Calculated properties

crystal & system & functional & remark & result \\
\hline
aqueous oxidation of the Si-Si bond of Si(OH)-Si across the dimer of a nine-atom cage cut from Si(100) and capped with H (a cluster model of silicon) by HO2⁻ & 3 further explicit waters, etchant at 1 mol/L, multistep oxidation & ωB97M-V/C-PCM//B3LYP-D4 & this method missed its lab check & ΔG of the reactant complex vs. separated reactants (25 °C) -24.3 kJ mol⁻¹; ΔG of TS1 for Si-O bond formation at 25 °C with respect to the separate reactants 10.2 kJ mol⁻¹; free energy ΔG of the reaction intermediate referenced to infinitely separated reactants (adduct, 25 °C) -14.7 kJ mol⁻¹; Gibbs free energy of TS2 (Si–O formation, Si–Si and O–O cleavage, H transfer) relative to the separated reactants at 25 °C 3.6 kJ mol⁻¹; Gibbs free energy of the product complex relative to the separated reactants at 25 °C -522.1 kJ mol⁻¹ \\
oxidative attack of ClO⁻ on the Si–Si bond of the Si(OH)3–SiH3 cluster model of Si in water & 3 further explicit waters, etchant at 1 mol/L, one-step oxidation & r²SCAN-D4/SMD//B3LYP-D4 & this method missed its lab check & ΔG of the reactant complex vs. separated reactants (25 °C) 1.8 kJ mol⁻¹; Gibbs energy of the transition state relative to the separated reactants (2 Si-O bonds form, Si-Si breaks and O-Cl breaks, 25 °C) 30.2 kJ/mol; Gibbs free energy of the product complex relative to the separated reactants at 25 °C -516.7 kJ mol⁻¹ \\
the aqueous oxidation of the Si-Ge bond of Si(GeH3)(OH)2-GeH3 (a cluster model of SiGe) by HOCl & 3 further explicit waters, etchant at 1 mol/L, multistep oxidation & LC-ωPBE-D3(BJ)/SMD//B3LYP-D4 & this method missed its lab check & ΔG of the reactant complex vs. separated reactants (25 °C) 19.5 kJ mol⁻¹; free energy ΔG of the reaction intermediate referenced to infinitely separated reactants (adduct, 25 °C) 78.7 kJ mol⁻¹; Gibbs energy of the second transition state relative to the separated reactants (Ge-O forms, Si-Ge breaks and O-Cl breaks, 25 °C) 101.4 kJ/mol; Gibbs free energy of the product complex relative to the separated reactants at 25 °C -388.1 kJ mol⁻¹ \\
aqueous-phase scission of the Si-C linkage by F⁻ in the Si(CH3)3-CH3 cluster representing a low-κ organosilicate dielectric & 3 further explicit waters, etchant at 1 mol/L, direct path with no adduct & r²SCAN-D4/SMD//B3LYP-D4 & this method missed its lab check & ΔG of the reactant complex vs. separated reactants (25 °C) 27.1 kJ mol⁻¹; Gibbs energy of the transition state relative to the separated reactants (Si-F forms, Si-C breaks and 2 H transfers, 25 °C) 187.3 kJ/mol; Gibbs free energy of the product complex relative to the separated reactants at 25 °C -12.3 kJ mol⁻¹ \\
H3O⁺-mediated Ga–As bond hydrolysis in Ga(OH)2(H2O)–AsH2 (GaAs cluster model) in aqueous solution & no further explicit waters, etchant at 1 mol/L, hydrolysis & LC-ωPBE-D3(BJ)/SMD//B3LYP-D4 & this method missed its lab check; includes the metal's uptake of water; the metal may hold too few waters; with so few waters the separated reactants lie too high, so the etchant seems too reactive & ΔG of the reactant complex vs. separated reactants (25 °C) -61.7 kJ mol⁻¹; Gibbs energy at 25 °C of the hydrogen-transfer transition state TS1 with respect to the infinitely separated reactants 0.9 kJ mol⁻¹; free-energy change at 25 °C from the separated reactants to the intermediate with the bond unbroken and no new group besides water on the metal -52.6 kJ mol⁻¹; ΔG_TS2 relative to the free reactants (Ga-As breaking, T = 25 °C) -34.8 kJ mol⁻¹; Gibbs free energy of the product complex relative to the separated reactants at 25 °C -38.8 kJ mol⁻¹ \\
aqueous cleavage of the Si-N bond of Si(NH2)3-NH2 (a cluster model of silicon nitride) by H2O2 (keeping its O-O bond) & 3 further explicit waters, etchant at 1 mol/L, associative path & r²SCAN-D4/SMD//B3LYP-D4 & this method missed its lab check & ΔG of the reactant complex vs. separated reactants (25 °C) -1.6 kJ mol⁻¹; ΔG of TS1 for Si-O bond formation at 25 °C with respect to the separate reactants 40.4 kJ mol⁻¹; free energy ΔG of the reaction intermediate referenced to infinitely separated reactants (adduct, 25 °C) -19.0 kJ mol⁻¹; ΔG_TS2 relative to the free reactants (Si-N breaking, T = 25 °C) -3.1 kJ mol⁻¹; Gibbs free energy of the product complex relative to the separated reactants at 25 °C -73.0 kJ mol⁻¹ \\
the aqueous cleavage of the Si-O bond of Si(OH)3-OSO2OH (a cluster model of SiO2 in sulfuric acid) by water & 3 further explicit waters, in pure water, associative path & r²SCAN-D4/SMD//B3LYP-D4 & this method missed its lab check & ΔG of the reactant complex vs. separated reactants (25 °C) -46.7 kJ mol⁻¹; ΔG of TS1 for Si-O bond formation at 25 °C with respect to the separate reactants -21.8 kJ mol⁻¹; free energy ΔG of the reaction intermediate referenced to infinitely separated reactants (adduct, 25 °C) -25.3 kJ mol⁻¹; Gibbs free energy of TS2 (Si–O bond cleavage with H transfer) relative to the separated reactants at 25 °C -10.7 kJ mol⁻¹; Gibbs free energy of the product complex relative to the separated reactants at 25 °C -54.2 kJ mol⁻¹ \\
the aqueous cleavage of the Si-Si bond of SiH(SiH3)(OH)-SiH3 (a cluster model of silicon) by water (helped by H3PO4) & 3 further explicit waters, etchant at 1 mol/L, associative path & ωB97M-V/C-PCM//B3LYP-D4 & this method missed its lab check & ΔG of the reactant complex vs. separated reactants (25 °C) 15.8 kJ mol⁻¹; Gibbs free energy of the first transition state (Si-O bond formation and H transfer) relative to the separated reactants at 25 °C 98.1 kJ mol⁻¹; free energy ΔG of the reaction intermediate referenced to infinitely separated reactants (adduct, 25 °C) 97.5 kJ mol⁻¹; relative Gibbs energy of TS2 at 25 °C (Si-Si bond cleavage and 2 H transfers, separated reactants = 0) 108.8 kJ mol⁻¹; Gibbs free energy of the product complex relative to the separated reactants at 25 °C -66.5 kJ mol⁻¹ \\
H2F3⁻-induced Si–Si cleavage of Si(SiH3)(OH)2-SiH3 in water (cluster model for Si) & 3 further explicit waters, etchant at 1 mol/L, associative path & PBE0-D3(BJ)/SMD//B3LYP-D4 & this method missed its lab check & ΔG of the reactant complex vs. separated reactants (25 °C) 7.9 kJ mol⁻¹; ΔG_TS1 vs. isolated reactants (Si–F bond making plus 3 H transfers, T = 25 °C) 48.8 kJ mol⁻¹; free energy ΔG of the reaction intermediate referenced to infinitely separated reactants (adduct, 25 °C) 32.6 kJ mol⁻¹; relative Gibbs energy of TS2 at 25 °C (Si-Si bond cleavage and 4 H transfers, separated reactants = 0) 54.1 kJ mol⁻¹; Gibbs free energy of the product complex relative to the separated reactants at 25 °C -95.1 kJ mol⁻¹ \\
aqueous cleavage of the Si-O bond of Si(OH)-O at a corner of the cube Si8O12, whose other corners bear H (a cluster model of SiO2) by OH⁻ & 3 further explicit waters, etchant at 1 mol/L, associative path & PBE0-D3(BJ)/SMD//B3LYP-D4 & this method missed its lab check & ΔG of the reactant complex vs. separated reactants (25 °C) -20.1 kJ mol⁻¹; Gibbs free energy of the first transition state (Si-O bond formation and H transfer) relative to the separated reactants at 25 °C 52.9 kJ mol⁻¹; free energy ΔG of the reaction intermediate referenced to infinitely separated reactants (adduct, 25 °C) 13.8 kJ mol⁻¹; ΔG_TS2 relative to the free reactants (Si-O breaking, T = 25 °C) 36.6 kJ mol⁻¹; Gibbs free energy of the product complex relative to the separated reactants at 25 °C -26.2 kJ mol⁻¹ \\
aqueous-phase reaction of OH⁻ with the hydrogen-terminated Si10 cage that cleaves the SiH2-Si bond at an edge site representing the (100) surface & 3 further explicit waters, etchant at 1 mol/L, associative path & LC-ωPBE-D3(BJ)/SMD//B3LYP-D4 & this method missed its lab check & ΔG of the reactant complex vs. separated reactants (25 °C) 30.1 kJ mol⁻¹; ΔG of TS1 for Si-O bond formation at 25 °C with respect to the separate reactants 58.0 kJ mol⁻¹; G(first intermediate, adduct) − G(separated reactants) at 25 °C 44.5 kJ mol⁻¹; Gibbs free energy ΔG at 25 °C of the second transition state, in which the Si–Si bond breaks, referenced to infinitely separated reactants 67.5 kJ mol⁻¹; Gibbs free energy of the second intermediate (bond cleaved, new group on the central atom) relative to the separated reactants at 25 °C 44.8 kJ mol⁻¹; ΔG(TS3, H transfer) vs. separated reactants at 25 °C 50.6 kJ mol⁻¹ \\
aqueous oxidation of the Si-Si bond of Si(SiH3)(SnH3)(OH)-SiH3 (a cluster model of SiGeSn) by HO2⁻ & 3 further explicit waters, etchant at 1 mol/L, multistep oxidation & PBE0-D3(BJ)/SMD//B3LYP-D4 & this method missed its lab check & ΔG of the reactant complex vs. separated reactants (25 °C) -20.1 kJ mol⁻¹; ΔG of TS1 for Si-O bond formation at 25 °C with respect to the separate reactants 25.4 kJ mol⁻¹; ΔG(INT) vs. separated reactants (bond intact, 25 °C) 9.0 kJ mol⁻¹; relative Gibbs energy of TS2 at 25 °C (forming Si–O, breaking Si–Si and O–O, 3 H transfers, separated reactants = 0) 29.7 kJ mol⁻¹; Gibbs free energy of the product complex relative to the separated reactants at 25 °C -504.7 kJ mol⁻¹ \\
the aqueous cleavage of the Si-O bond of Si(OSiH3)F2-OSiH3 (a cluster model of SiO2) by water (helped by HF) & 3 further explicit waters, etchant at 1 mol/L, associative path & ωB97M-V/C-PCM//B3LYP-D4 & this method missed its lab check & ΔG of the reactant complex vs. separated reactants (25 °C) 38.4 kJ mol⁻¹; ΔG of TS1 for Si-O bond formation at 25 °C with respect to the separate reactants 50.7 kJ mol⁻¹; G(first intermediate, adduct) − G(separated reactants) at 25 °C 47.7 kJ mol⁻¹; relative Gibbs energy of TS2 (2 H transfers, 25 °C, separated reactants = 0) 76.3 kJ mol⁻¹; relative free energy at 25 °C of the adduct formed as the second intermediate, with the sum of the isolated reactants set to zero 54.0 kJ mol⁻¹; G_rel of the 3rd intermediate (adduct, T = 25 °C, zero at isolated reactants) 63.5 kJ mol⁻¹ \\
Ti(OH)3-NHTi(OH)3 + HCl reaction in water (Ti–N cleavage, cluster model of an oxidized Ti nitride surface) & 3 further explicit waters, etchant at 1 mol/L, its parts already together, a path on which the metal first binds the new group & r²SCAN-D4/SMD//B3LYP-D4 & this method missed its lab check; includes the metal's uptake of water; the metal may hold too few waters; forms with a further bridge, which can be much lower, were left out & ΔG of the reactant complex vs. separated reactants (25 °C) -40.9 kJ mol⁻¹; G_rel of the intermediate after coordination of a new non-water ligand to the metal and before bond cleavage (25 °C, reference: separated reactants) -38.5 kJ mol⁻¹; ΔG_TS2 relative to the free reactants (Ti-N breaking, T = 25 °C) -29.3 kJ mol⁻¹; Gibbs free energy of the product complex relative to the separated reactants at 25 °C -101.1 kJ mol⁻¹ \\
Si–Si oxidation in Si(SiH3)2(OH)–SiH3 (Si cluster model) by CH3COOOH(aq) & 3 further explicit waters, etchant at 1 mol/L, multistep oxidation & PBE0-D3(BJ)/SMD//B3LYP-D4 & this method missed its lab check & ΔG of the reactant complex vs. separated reactants (25 °C) 19.0 kJ mol⁻¹; ΔG of TS1 for Si-O bond formation at 25 °C with respect to the separate reactants 85.9 kJ mol⁻¹; free energy ΔG of the reaction intermediate referenced to infinitely separated reactants (adduct, 25 °C) 75.9 kJ mol⁻¹; TS2 free energy at 25 °C referenced to infinitely separated reactants (Si-O bond making, Si-Si and O-O bond breaking) 79.6 kJ mol⁻¹; Gibbs free energy of the product complex relative to the separated reactants at 25 °C -483.3 kJ mol⁻¹ \\
the aqueous oxidation of the Ge-Si bond of Ge(SiH3)(OH)2-SiH3 (a cluster model of SiGe) by H2O2 with H3O⁺ & 3 further explicit waters, etchant at 1 mol/L, its parts already together, multistep oxidation & PBE0-D3(BJ)/SMD//B3LYP-D4 & this method missed its lab check & ΔG of the reactant complex vs. separated reactants (25 °C) -3.0 kJ mol⁻¹; Gibbs energy at 25 °C of intermediate 1 (bond not yet cleaved) with respect to the infinitely separated reactants 63.9 kJ mol⁻¹; ΔG_TS2 relative to the free reactants (Ge-Si breaking, T = 25 °C) 84.0 kJ mol⁻¹; second-intermediate free energy ΔG measured from the separate reactants at 25 °C (bond ruptured, nothing bound in its place) 13.6 kJ mol⁻¹; Gibbs energy of the third transition state relative to the separated reactants (Ge-O forms, O-O breaks and 2 H transfers, 25 °C) 58.1 kJ/mol; Gibbs free energy of the product complex relative to the separated reactants at 25 °C -438.5 kJ mol⁻¹ \\